| Compound | System | Functional | Remark | E°_red (vs. SHE) [V] |
|---|---|---|---|---|
| the aqueous half-reaction [Cu(C3H4N2)(H2O)5]²⁺ + e⁻ ⇌ [Cu(C3H4N2)(H2O)3]⁺ + 2 H2O | ligand, in any protonation state: pyrazole | r2SCAN-D4/SMD//B3LYP-D4 with 12 explicit outer waters | the method's mean absolute error on like measurements is 0.30 V | 0.32 |
| aqueous half-reaction [Ru(OH)3(H2O)3] + H⁺ + e⁻ ⇌ [Ru(OH)2(H2O)4] | - | ωB97M-V/SMD//B3LYP-D4 with 12 explicit outer waters | the method's mean absolute error on like measurements is 0.19 V | -0.07 |
| aqueous half-reaction [Ti(OH)(H2O)5]³⁺ + e⁻ ⇌ [Ti(OH)(H2O)5]²⁺ | - | ωB97M-V/SMD//B3LYP-D4 with no outer waters and a literature proton hydration energy | this method missed its lab check; the method's mean absolute error on like measurements is 0.49 V | 1.45 |
| aqueous half-reaction [Ce(C2H4O2)(OH)(H2O)7]³⁺ + e⁻ ⇌ [Ce(C2H3O2)(H2O)7]²⁺ + H2O | ligand, in any protonation state: acetate | r2SCAN-D4/SMD//B3LYP-D4 with no outer waters and a literature proton hydration energy | the same calculation in ωB97M-V/SMD missed its lab check; the method's mean absolute error on like measurements is 0.26 V; Ce's f orbital was held fixed, which can move it by several kJ/mol | 1.38 |
| the aqueous half-reaction [Cu(C2H7NO)(H2O)4]²⁺ + e⁻ ⇌ [Cu(C2H7NO)(H2O)]⁺ + 3 H2O | ligand, in any protonation state: ethanolamine | r2SCAN-D4/SMD//B3LYP-D4 with 12 explicit outer waters | the method's mean absolute error on like measurements is 0.30 V | -0.14 |
| the aqueous half-reaction [MoO2Cl(OH)2]²⁻ + H2O + H⁺ + e⁻ ⇌ [MoCl(OH)5]²⁻ | - | r2SCAN-D4/SMD//B3LYP-D4 with 12 explicit outer waters | the method's mean absolute error on like measurements is 0.30 V | -0.33 |
| the aqueous half-reaction [RuF3(OH)(H2O)2] + H⁺ + e⁻ ⇌ [RuF3(H2O)3] | - | ωB97M-V/SMD//B3LYP-D4 with 12 explicit outer waters | the method's mean absolute error on like measurements is 0.19 V | 1.26 |
| aqueous half-reaction [CrO3Cl2]²⁻ + H2O + 3 H⁺ + 3 e⁻ ⇌ [CrCl2(OH)3(H2O)]²⁻ | - | LC-ωPBE-D3(BJ)/SMD//B3LYP-D4 with no outer waters | the same calculation in ωB97M-V/SMD missed its lab check; the method's mean absolute error on like measurements is 0.44 V | 1.33 |